First-principles data

SnO<sub>2</sub> (tin dioxide) (space group P6<sub>3</sub>/mmc, hexagonal) by EV93 (remark: doubtful) -> hole effective mass m<sub>h</sub>* harmonically averaged over directions 3.707 mₑ
MgPbSe2 (space group R3m) by MACE-MPA-0 (machine-learned potential) -> compression modulus 49 GPa
MgCo<sub>2</sub>Sn (space group P4/mmm, tetragonal), Sb<sub>Sn</sub>, substitution level 1/8 by SCAN (remark: doubtful: it includes the strain energy of another functional's geometry) -> substitutional energy 0.0 eV
Mg<sub>3</sub>CdZn<sub>4</sub>S<sub>8</sub> (space group Cm, monoclinic), Cu<sub>i</sub><sup>0</sup>, 32-atom supercell, referenced to the pure elements by HSE06 (remark: doubtful: it includes the strain energy of another functional's geometry) -> formation enthalpy 2.7 eV